Simulation summary

| compound | symmetry | case | theory | remark | result | lab value |
|---|---|---|---|---|---|---|
| Fe4Pt2Pd3 intermetallic | #12 | (100)-oriented surface, film thickness 16.0 Å | DFT-r2SCAN | - | E_vac − E_F 4.42 eV | - |
| Ni6AuZn5 | P2/m | (001) surface, 6.2 Å film | r²SCAN+rVV10 | - | calculated VBM–CBM gap 0.00 eV | - |
| Re2STe3 | P-1 | sheet, 2 layers | HSE06+D3 | - | m_e* 1.70 m_e | - |
| Ag5Al intermetallic | #65 | neutral vacant silver site (Va_Ag) (site 3 of 3), 36-atom host supercell | AM05 | - | D(E) averaged from about 0.4 eV below to about 0.4 eV above E_F 0.300 states/eV per atom | - |
| RbBS2 | - | (11-20) film, about 8 Å thick, with K for the outermost Rb | sX-LDA | - | CBM depth below vacuum 1.33 eV | - |
| silver zinc indium selenide (AgZnInSe3) | #8 | (010)-oriented surface, film thickness 6.2 Å | r²SCAN+D3(BJ)-ATM | - | VBM depth below vacuum 5.71 eV | - |
| RhAuCu14 intermetallic | #38 | neutral gold-on-copper antisite (Au_Cu) (site 1 of 7), 48-atom host supercell | DFT-PBEsol | - | D(E) averaged from about 0.4 eV below to about 0.4 eV above E_F 0.390 states/eV per atom | - |
| lanthanum nickel arsenide (LaNiAs2) | #129 | - | DFT-HSE06 | - | calculated VBM–CBM gap 0.00 eV | - |
| magnesium mercury zinc sulfide (MgHg2Zn5S8) | #156 | antimony atom occupying a zinc lattice site (Sb_Zn) (site 4 of 5), on 1 of 15 sublattice sites | DFT-r2SCAN | - | total magnetic moment per cell 1 Bohr magnetons; maximum local spin moment 0.327 Bohr magnetons | - |
| HfSnPtS2Se4 | #8 | - | rev-vdW-DF2 | - | m_h* (harmonic average over directions) 0.515 m_e; enthalpy of mixing ΔH_mix from the Cm end members Sn2PtS2Se4 and Hf2PtS2Se4 9.267 meV/atom | - |
| Pb2HgS3 | C2/m | (010) surface, 14.8 Å film | LAK | - | VBM depth below vacuum 5.23 eV | - |
| calcium silver germanide (Ca4Ag3Ge) | #166 | neutral vacant calcium site (Va_Ca) (8-fold site), 32-atom supercell, referenced to the pure elements | DFT-HSE06 | doubtful: it includes the strain energy of another functional's geometry | defect formation energy 1.28 eV | - |
| MgCdZnO3 | C2/m | - | DFT-r2SCAN | - | calculated maximum bandgap in the neighbourhood of the Fermi energy 1.280 eV; calculated ε(lowest unoccupied) − ε(highest occupied) 1.280 eV | - |
| ScHf3Al8 intermetallic | #156 | neutral vacant aluminum site (Va_Al) (site 3 of 4), 36-atom host supercell | TM | - | D(E) averaged from about 0.4 eV below to about 0.4 eV above E_F 0.526 states/eV per atom | - |
| Fe4PdNi5 intermetallic | #47 | (110)-oriented surface, film thickness 8.2 Å | DFT-r2SCAN | - | D(E) averaged from about 0.2 eV below to about 0.2 eV above E_F 0.753 states/eV per atom; spin polarization near the Fermi level -68.01 %; maximum local spin moment 3.145 Bohr magnetons | - |
| Mg3RhAg2 intermetallic | #164 | (10-10)-oriented surface, film thickness 3.9 Å | r²SCAN+D3(BJ)-ATM | doubtful | E_vac − E_F 3.29 eV | - |
| ScZrPtPd | F-43m | (110) surface, 4.6 Å film | DFT-HSE06 | - | E_vac − E_F 3.58 eV | - |
| Bi3InS6 | Cmc21 | F substituting for S (site 1 of 4), 1 in 24 | DFT-PBEsol | doubtful | ΔE_sub -1.69 eV | - |
| LaBrI2 | P21/m | (001) surface, 15.0 Å film | WC | - | calculated lowest direct bandgap 2.748 eV | - |
| scandium zirconium nitride (Sc3Zr5N8) | #166 | neutral vacant zirconium site (Va_Zr) (site 2 of 3), 32-atom supercell, referenced to the pure elements | DFT-HSE06 | doubtful: it includes the strain energy of another functional's geometry | defect formation energy 3.83 eV | - |
| (100) Ga2BN2P surface | #44 | film thickness 8.0 Å | DFT-PBEsol | - | CBM depth below vacuum 4.04 eV | - |
| Ta4Nb5 intermetallic | #139 | - | DFT-HSE06 | - | calculated VBM–CBM gap 0.00 eV | - |
| vanadium tin sulfide (VSnS4) | #14 | (001)-oriented surface, film thickness 9.3 Å | HSE12 | - | magnetic moment per atom 0.20 μB per atom | - |
| WPt2 intermetallic | #71 | indium atom occupying a platinum lattice site (In_Pt), doped with 5.56% indium | DFT-PBEsol | - | D(E) averaged from about 0.4 eV below to about 0.4 eV above E_F 0.530 states/eV per atom | - |
| VW4CN4 | #156 | fluorine atom occupying a nitrogen lattice site (F_N) (site 4 of 4), on 1 of 16 sublattice sites | DFT-HSE06 | - | D(E) averaged from about 0.4 eV below to about 0.4 eV above E_F 0.267 states/eV per atom | - |
| In5GaP3As3 | #6 | neutral vacant indium site (Va_In) (site 4 of 5), 24-atom supercell, referenced to the pure elements | SOGGA | doubtful | defect formation energy 3.66 eV | - |
| HgZn3STe3 | #156 | neutral vacant tellurium site (Va_Te) (next to 3 Hg and 1 Zn), 32-atom supercell, referenced to the pure elements | DFT-HSE06 | doubtful: it includes the strain energy of another functional's geometry | defect formation energy 1.22 eV | - |
| platinum telluride (PtTe) | #166 | tin atom occupying a platinum lattice site (Sn_Pt), doped with 25% tin | DFT-r2SCAN | - | D(E) averaged from about 0.4 eV below to about 0.4 eV above E_F 0.540 states/eV per atom | - |
| BaSr2Te2S | #15 | - | GAM | doubtful | m_e* 0.45 m_e | - |
| Hf3N4 (hafnium(IV) nitride) | #166 | - | HSE03 | - | calculated lowest direct bandgap 2.330 eV | Hf3N4 (cubic (c-Hf3N4), I-43d): band gap 1.8 eV |
| cotunnite-type MnF2 | Pnma | (010) surface, 10.5 Å film | DFT-r2SCAN | not the ground state | maximum local spin moment 4.431 Bohr magnetons | - |
| Sr2Mg2ZnAu3Ga4 | #8 | - | MACE-MPA-0 (machine-learned potential) | - | average volume per atom 21.7 Å^3/atom | - |